{"formula": "Al2PtCo", "sg": "No. 4", "xc": "DFT (r2SCAN)", "D(E) averaged from about 0.4 eV below to about 0.4 eV above EF [states/eV per atom]": 0.291, "spin polarization around the Fermi energy [%]": -23.07, "highest Gamma-point phonon wavenumber of the calculated cell [1/cm]": 395.6, "maximum site-projected spin moment [Bohr magnetons]": 1.219, "energy of mixing ΔE_mix (reference states: PtAl and CoAl, both in space group P213) [meV/atom]": -29.45}
{"formula": "CrFe2Pd2", "sg": "Fmmm", "xc": "DFT-LDA", "remark": "doubtful", "D(E) averaged from about 0.4 eV below to about 0.4 eV above EF [states/eV per atom]": 1.250, "spin polarization around the Fermi energy [%]": -9.41, "maximum site-projected spin moment [Bohr magnetons]": 1.723}
{"formula": "CuRuZrSc", "sg": "No. 44", "xc": "DFT (r2SCAN)", "D(E) averaged from about 0.4 eV below to about 0.4 eV above EF [states/eV per atom]": 0.624, "highest Gamma-point phonon wavenumber of the calculated cell [1/cm]": 258.4}
{"formula": "Pd3TiSi8", "sg": "No. 221", "xc": "MS-B86bl", "D(E) averaged from about 0.4 eV below to about 0.4 eV above EF [states/eV per atom]": 0.361}
{"formula": "lanthanum monoxide", "sg": "No. 70", "xc": "DFT (PBEsol)", "D(E) averaged from about 0.4 eV below to about 0.4 eV above EF [states/eV per atom]": 0.515}
{"formula": "GaBaSi", "sg": "No. 187", "xc": "DFT (PBEsol)", "D(E) averaged from about 0.4 eV below to about 0.4 eV above EF [states/eV per atom]": 0.495, "highest Gamma-point phonon wavenumber of the calculated cell [1/cm]": 351.8, "energy of mixing ΔE_mix (reference states: BaSi2 and BaGa2, both in space group P-3m1) [meV/atom]": -43.45}
{"formula": "Zr2TiVAs2", "sg": "Immm", "xc": "r2SCAN+D3(BJ)-ATM", "D(E) averaged from about 0.4 eV below to about 0.4 eV above EF [states/eV per atom]": 0.463}
{"formula": "HfAgGa", "sg": "Amm2", "xc": "DFT (PBEsol)", "D(E) averaged from about 0.4 eV below to about 0.4 eV above EF [states/eV per atom]": 0.538, "Voigt–Reuss–Hill shear modulus [GPa]": 64.22, "E_Hill [GPa]": 165.7, "highest Gamma-point phonon wavenumber of the calculated cell [1/cm]": 224.9, "direction-averaged ωp [eV]": 4.471, "direction-averaged ρλ [10⁻¹⁶ Ω m²]": 12.93}
{"formula": "tetragonal rutile vanadium dioxide", "xc": "GAM", "D(E) averaged from about 0.4 eV below to about 0.4 eV above EF [states/eV per atom]": 0.581, "spin polarization around the Fermi energy [%]": 99.43, "maximum site-projected spin moment [Bohr magnetons]": 1.196}
{"formula": "TiAsSe", "sg": "No. 12", "xc": "DFT (PBEsol)", "remark": "doubtful: it relaxed to a cell whose proportions differ from the given one's by over 8%", "D(E) averaged from about 0.4 eV below to about 0.4 eV above EF [states/eV per atom]": 0.211, "highest Gamma-point phonon wavenumber of the calculated cell [1/cm]": 319.3}
{"formula": "Sn3NbS8", "sg": "No. 164", "xc": "rVV10", "D(E) averaged from about 0.4 eV below to about 0.4 eV above EF [states/eV per atom]": 0.321}
{"formula": "SnAu2MgBa", "sg": "No. 22", "xc": "TPSS", "D(E) averaged from about 0.4 eV below to about 0.4 eV above EF [states/eV per atom]": 0.502}
{"formula": "Al2IrTi2", "sg": "No. 2", "xc": "DFT (r2SCAN)", "D(E) averaged from about 0.4 eV below to about 0.4 eV above EF [states/eV per atom]": 0.700, "highest Gamma-point phonon wavenumber of the calculated cell [1/cm]": 378.8}
{"formula": "Sc2HfCo3", "sg": "P4/mmm", "xc": "hybrid DFT (HSE06)", "D(E) averaged from about 0.4 eV below to about 0.4 eV above EF [states/eV per atom]": 0.368, "spin polarization around the Fermi energy [%]": 16.12, "maximum site-projected spin moment [Bohr magnetons]": 1.506}
{"formula": "Ni10SnGe", "sg": "C2/m", "xc": "r2SCAN-L", "remark": "doubtful: the cells may be in different spin or electronic states, so their differences needn't come from the stated change", "D(E) averaged from about 0.4 eV below to about 0.4 eV above EF [states/eV per atom]": 1.109}
{"formula": "Al2TaF8", "sg": "No. 12", "xc": "hybrid DFT (HSE06)", "remark": "doubtful: a missing or small moment may come from starting with too little spin, or none", "D(E) averaged from about 0.4 eV below to about 0.4 eV above EF [states/eV per atom]": 0.233}
{"formula": "Mn2RhTi3", "sg": "No. 123", "xc": "DFT-LDA", "D(E) averaged from about 0.4 eV below to about 0.4 eV above EF [states/eV per atom]": 0.755, "maximum site-projected spin moment [Bohr magnetons]": 0.000}
{"formula": "MoHfGe", "sg": "No. 62", "xc": "hybrid DFT (HSE06)", "D(E) averaged from about 0.4 eV below to about 0.4 eV above EF [states/eV per atom]": 0.328}
{"formula": "PtPdMg2Sr2Si4", "sg": "No. 21", "xc": "WC", "D(E) averaged from about 0.4 eV below to about 0.4 eV above EF [states/eV per atom]": 0.354}
{"formula": "InOsO4", "sg": "No. 14", "xc": "DFT (r2SCAN)", "remark": "doubtful: the cells may be in different spin or electronic states, so their differences needn't come from the stated change", "D(E) averaged from about 0.4 eV below to about 0.4 eV above EF [states/eV per atom]": 0.294, "highest Gamma-point phonon wavenumber of the calculated cell [1/cm]": 735.0}
{"formula": "Nb2VAl3", "sg": "C2/m", "xc": "SCAN+rVV10", "D(E) averaged from about 0.4 eV below to about 0.4 eV above EF [states/eV per atom]": 0.543}
{"formula": "Cu4CdCaO6", "sg": "No. 25", "case": "-1.5% (100) biaxial strain", "xc": "r2SCAN+SOC", "D(E) averaged from about 0.4 eV below to about 0.4 eV above EF [states/eV per atom]": 0.283, "energy difference ΔE with respect to the unstrained lattice [meV/atom]": 1.915, "mean in-plane stress σ∥ (positive = tensile) [GPa]": -1.734}
{"formula": "Co4Ni6CuAg", "sg": "I4/mmm", "xc": "DFT (PBEsol)", "D(E) averaged from about 0.4 eV below to about 0.4 eV above EF [states/eV per atom]": 1.038, "spin polarization around the Fermi energy [%]": -63.40, "Voigt–Reuss–Hill shear modulus [GPa]": 97.61, "E_Hill [GPa]": 253.7, "highest Gamma-point phonon wavenumber of the calculated cell [1/cm]": 288.7, "maximum site-projected spin moment [Bohr magnetons]": 1.727}
{"formula": "Al4Ga2N5P", "sg": "No. 156", "case": "+1.5% (11-20) biaxial strain", "xc": "DFT (r2SCAN)", "D(E) averaged from about 0.4 eV below to about 0.4 eV above EF [states/eV per atom]": 0.046, "energy difference ΔE with respect to the unstrained lattice [meV/atom]": 5.955, "mean in-plane stress σ∥ (positive = tensile) [GPa]": 5.236}